The neutral H_i defect in NaCl-type NaI (32-atom simulation cell) was studied in GGA-PBEsol, where its net spin magnetic moment per cell equals 1 Bohr magnetons.

Within GGA-PBE, α-Ga2O3 is found to have a ρ of 6.159 g/cm³, an average nearest-neighbor distance ⟨dNN⟩ of 1.955 Å, a unit cell dimension a of 5.066 Å, a c lattice constant of 13.64 Å and an average bond length from Ga to its 6 closest atoms of 2.032 Å. Experiment gives Ga2O3 (R-3c) a density of 6.44 g/cm³ (α, X-ray density) and a = 4.979, c = 13.429 Å (α (corundum type), 297 K, X-ray diffraction).